{"formula": "Mn2Si2Y", "sg": "I4/mmm", "xc": "DFT (r2SCAN)", "energy cost of the most favourable interchange of two atoms of different species [eV]": 2.43}
{"formula": "As2Ga2Sr", "sg": "P2/m", "xc": "DFT (r2SCAN)", "energy cost of the most favourable interchange of two atoms of different species [eV]": 1.78}
{"formula": "Ga2Mn", "sg": "P4/mmm", "xc": "DFT (r2SCAN)", "energy cost of the most favourable interchange of two atoms of different species [eV]": 1.50}
{"formula": "BaSb2", "sg": "P2_1/m", "xc": "r²SCAN+rVV10", "energy cost of the most favourable interchange of two atoms of different species [eV]": 2.24}
{"formula": "Mn3O6W", "sg": "R-3", "case": "elements: metals", "xc": "r²SCAN+U", "energy cost of the most favourable interchange of two atoms of different species [eV]": 1.98}
{"formula": "Hf3Mg", "sg": "Pm-3m", "xc": "DFT (r2SCAN)", "energy cost of the most favourable interchange of two atoms of different species [eV]": 0.27}
{"formula": "spinel CoCr2O4", "xc": "r²SCAN+U", "energy cost of the most favourable interchange of two atoms of different species [eV]": 2.22}
{"formula": "AlMg2Tm3", "sg": "Cmmm", "xc": "DFT (r2SCAN)", "energy cost of the most favourable interchange of two atoms of different species [eV]": -0.03}